Calculated properties

* cubic Cs₂SrCdCl₆ (space group Fm3̄m): r2SCAN+D3(BJ) formation energy per atom -2.27 eV atom⁻¹
* tetragonal LaGa₃Al (space group I4mm): PET-OMAD-S (machine-learned potential) (remark: doubtful: it relaxed to a cell whose proportions differ from the given one's by over 8%) formation energy per atom -0.40 eV atom⁻¹
* orthorhombic WAg₂ (space group Immm): PET-OMat-S (machine-learned potential) formation energy per atom 0.79 eV atom⁻¹
* tetragonal GaAl₂P₂Sb (space group I4̄m2): rSCAN formation energy per atom -0.45 eV atom⁻¹
* tetragonal Sc₄Ru₃In (space group P4/mmm): DFT-LDA formation energy per atom -0.55 eV atom⁻¹
* cubic CaLaZn₄ (space group F4̄3m): DFT-LDA formation energy per atom -0.29 eV atom⁻¹
* TiMoS4 (space group R3m): r2SCAN+SOC (remark: doubtful: it includes the strain energy of another functional's geometry) formation energy per atom -1.16 eV atom⁻¹
* Mg4HgO5 (space group I4/m): GGA-PBEsol formation energy per atom -2.21 eV atom⁻¹